[MACE-MPA-0 (machine-learned potential)] La2Zn3GaGe4 [C222, orthorhombic], point defect Sr_La, sublattice concentration 1/6: substitutional energy = 0.39 eV
[HSE06+D3] Hf2Se3Te [Pm, monoclinic], free-standing 2D crystal, 2-layer slab: ionization potential (IP) = 5.37 eV
[HSE06] GeO2 (germanium dioxide) [Cc, monoclinic], (0 1 0)-oriented surface, 4.5-Å-thick slab: CBM depth below vacuum = 4.08 eV
[optB88-vdW] BaPtZn [P63/mmc, hexagonal], (11-20)-oriented surface, 4.4-Å-thick slab (remark: doubtful: it includes the strain energy of another functional's geometry): E_surf = 1.04 J/m^2